formula  space group  system  theory  remark  ab-plane electron-phonon resistivity at room temperature [uOhm cm]  phonon-limited electrical resistivity ρc at room temperature [uOhm cm]  λep  electron MFP at room temperature [nm]
hexagonal La3Al4Ge2  No. 189  -  DFT (r2SCAN)  doubtful  108.3  27.89  0.232  8.862
BaYSb  P4/nmm  -  DFT-PBEsol  doubtful  216.2  476.9  1.164  2.430
trigonal Pt2Au  No. 164  -  DFT-PBEsol  -  8.503  9.421  0.386  8.514
tetragonal Au2InAl3  No. 115  -  DFT (r2SCAN)  -  6.702  7.650  0.367  17.39
tetragonal TaTiZnGa  No. 119  using the ZrTiZnGa cell parameters  DFT-PBEsol  -  19.93  62.38  0.421  5.454
tetragonal IrRh3  No. 139  -  DFT (r2SCAN)  -  6.058  6.703  0.405  7.139
LaIr2Al2  I4/mmm  on the lattice of LaIr2Ga2  DFT-PBEsol  -  26.61  11.06  0.308  8.268
hexagonal MgW4AlC2  No. 187  -  DFT (r2SCAN)  -  28.33  89.40  0.743  3.287